OII-TiO2 | hybrid DFT (HSE06) | computed minimum direct energy gap: 3.41 eV [lab value: TiO2 (anatase, I41/amd): smallest direct gap = 3.5 eV]
Sn2PO4 in C2, #5 | r2SCAN+rVV10 | computed minimum direct energy gap: 0.93 eV
MgCs6Ge6Si2 in Pbca, #61 | hybrid DFT (HSE06) | computed minimum direct energy gap: 2.21 eV | volumetric mass density: 3.39 g/cm3 | signed distance to the hull of all other phases (positive above): 19 meV/atom
johannsenite (MnCaSi2O6) | r2SCAN+U | computed minimum direct energy gap: 3.91 eV
HfCoYN3 in Pnma, #62 | DFT (r2SCAN) | computed minimum direct energy gap: 0.46 eV
Au2Ag6Te3S in C2, #5 | hybrid DFT (HSE06) | computed minimum direct energy gap: 0.71 eV
Co2O(PO4) in C2/c | hybrid DFT (HSE06) | computed minimum direct energy gap: 2.07 eV
TiP3N6 in P21, #4 | r2SCAN+rVV10 | computed minimum direct energy gap: 0.69 eV
ReInFeO6 in P-421m, #113 | hybrid DFT (HSE06) | computed minimum direct energy gap: 1.71 eV
Be2Zn2Se3S in C2, #5 | hybrid DFT (HSE06) | computed minimum direct energy gap: 3.58 eV
NbAlInTe5 in P-1, #2 | r2SCAN+rVV10 | computed minimum direct energy gap: 0.41 eV
Bi2RuO5 in P21/c | hybrid DFT (HSE06) | computed minimum direct energy gap: 1.70 eV
GeSeS2 in P-1, #2 | DFT (r2SCAN) | computed minimum direct energy gap: 1.86 eV
CoMnO5B in P21/c, #14 | DFT (r2SCAN) | computed minimum direct energy gap: 1.35 eV
CrCa3O4 in Pmmm, #47 | hybrid DFT (HSE06) | computed minimum direct energy gap: 2.68 eV | volumetric mass density: 3.72 g/cm3 | signed distance to the hull of all other phases (positive above): 54 meV/atom
GeS4 in P21, #4 | r2SCAN+rVV10 | computed minimum direct energy gap: 2.59 eV
Pd3As2S6 in P-3m1, #164 | hybrid DFT (HSE06) | computed minimum direct energy gap: 1.21 eV
K2VMnH6 in Fm-3m | r2SCAN+rVV10 | computed minimum direct energy gap: 1.69 eV
SnGa2O3 in R-3, #148 | r2SCAN+rVV10 | computed minimum direct energy gap: 2.55 eV
AlC3N5 in P212121 | r2SCAN+rVV10 | computed minimum direct energy gap: 2.41 eV
GaSe in Iba2, #45 | r2SCAN+rVV10 | computed minimum direct energy gap: 2.13 eV [lab value: GaSe (ε, P-6m2): smallest direct gap = 2.03 eV (single crystal, 300 K, from excitonic lineshape fit to absorption edge, E perpendicular to c, optical absorption)]
CuThAsSe in P21/c, #14 | hybrid DFT (HSE06) | computed minimum direct energy gap: 1.05 eV | computed E_g (with SOC): 0.85 eV
Mg2SbSe3Br in P-3m1, #164 | hybrid DFT (HSE06) | computed minimum direct energy gap: 1.76 eV
Mo2O5 in C2/c | r2SCAN+U | computed minimum direct energy gap: 1.39 eV